DFT results

* W2SSe3 (P3m1), neutral Se vacancy (site 1 of 3), 24-atom cell, from the pure elements: DFT-LDA (remark: doubtful: it includes the strain energy of another functional's geometry) formation energy 3.34 eV
* cuprite Cu$_2$O, neutral O vacancy, 48-atom host supercell, O-rich regime: revPBE formation energy 1.84 eV
* InAl4P5 (Cm), neutral Al vacancy (site 1 of 4), 30-atom cell, from the pure elements: DFT-LDA (remark: doubtful: it includes the strain energy of another functional's geometry) formation energy 5.23 eV
* AlMoB MAB phase, neutral Mo antisite on the Al site, 30-site supercell, all Δμ = 0 relative to the elemental phases: PET-OMat-S (machine-learned potential) formation energy 1.46 eV
* fcc Ir (Fm-3m), neutral Ir interstitial, 27-atom cell, from the pure elements: r2SCAN meta-GGA (remark: doubtful) formation energy 11.33 eV
* In2GaAlO6 (P-6m2), neutral O vacancy (next to 1 Ga and 3 In), 30-atom cell, from the pure elements: DFT (PBEsol) formation energy 4.46 eV
* K$_2$SbNbO$_6$ (Pmm2, #25), neutral K vacancy, 40-site supercell, all Δμ = 0 relative to the elemental phases: MACE-MPA-0 (machine-learned potential) formation energy 3.98 eV
* HfZrSe4 (R-3m), neutral Zr vacancy, 24-atom cell, from the pure elements: DFT (PBE) (remark: doubtful: it includes the strain energy of another functional's geometry) formation energy 2.18 eV
* Al$_3$Ni$_2$Co (Cmmm, #65), neutral Ni vacancy, 24-site supercell, all Δμ = 0 relative to the elemental phases: PET-OMat-S (machine-learned potential) formation energy 1.01 eV
* GaSe (P-6m2), neutral Li interstitial, under -0.75% of biaxial strain in the (0001) plane, 32-atom cell, Se-rich: PBE+D3(BJ) (remark: doubtful) formation energy -0.40 eV
* NbWSe3Te (P3m1), neutral Nb vacancy, 24-atom cell, from the pure elements: SevenNet-0 (machine-learned potential) (remark: doubtful: it includes the strain energy of another functional's geometry) formation energy 3.53 eV
* zinc-blende ZnSe, neutral Li in an interstitial position, 32-atom host supercell, Se-rich regime: MACE-MPA-0+D3(BJ) (machine-learned potential) formation energy -0.64 eV
* ordered Si$_{0.5}$Ge$_{0.25}$Sn$_{0.25}$ (P$\bar{4}$m2, #115), neutral Si vacancy, 32-site supercell, all Δμ = 0 relative to the elemental phases: AM05 (remark: doubtful: it includes the strain energy of another functional's geometry) formation energy 1.84 eV
* rock-salt CaTe, neutral Cu in an interstitial position, 32-atom host supercell, Te-rich regime: MACE-MPA-0 (machine-learned potential) formation energy 1.12 eV
* WSeTe (P6$_3$mc, #186), neutral W antisite on the Te site, 24-site supercell, all Δμ = 0 relative to the elemental phases: rVV10 formation energy 4.38 eV
* rock-salt BaSe, neutral Se vacancy, 32-atom host supercell, Ba-rich regime: MACE-MPA-0+D3(BJ) (machine-learned potential) formation energy 0.08 eV
* WS$_2$ (P6$_3$/mmc, #194), neutral S vacancy, 24-atom host supercell, S-rich regime: LDA+SOC (remark: doubtful: it includes the strain energy of another functional's geometry) formation energy 3.53 eV
* PbSi$_2$Ge$_3$ (P3m1, #156), neutral Ge self-interstitial, 24-site supercell, all Δμ = 0 relative to the elemental phases: DFT (PBEsol) (remark: doubtful: it includes the strain energy of another functional's geometry) formation energy 0.45 eV
* ordered Zr$_{0.25}$Ti$_{0.75}$N (Pm$\bar{3}$m, #221), neutral Zr vacancy, 32-site supercell, all Δμ = 0 relative to the elemental phases: AM05 (remark: doubtful: it includes the strain energy of another functional's geometry) formation energy 4.03 eV
* tetragonal TiPbO$_3$, neutral O vacancy (1-fold site), 30-site supercell, all Δμ = 0 relative to the elemental phases: DFT-LDA (remark: doubtful: it includes the strain energy of another functional's geometry) formation energy 5.59 eV
* A15 Mo3Al (Pm-3n), neutral Al-on-Mo antisite, 32-atom cell, Al-rich: PET-OMat-S (machine-learned potential) formation energy 0.33 eV
* rutile SnO2 (P42/mnm), neutral O interstitial, 24-atom cell, Sn-rich: PBEsol+D3(BJ) (remark: doubtful: it includes the strain energy of another functional's geometry) formation energy 4.58 eV
* AlGaScN$_3$ (P3m1, #156), neutral Ga antisite on the Al site, 24-site supercell, all Δμ = 0 relative to the elemental phases: PET-OMat-S (machine-learned potential) formation energy 2.34 eV
* Pb$_5$SnS$_4$Se$_2$ (P2/m, #10), neutral Sn antisite on the Se site (site 1 of 2), 24-site supercell, all Δμ = 0 relative to the elemental phases: r2SCAN meta-GGA formation energy 2.66 eV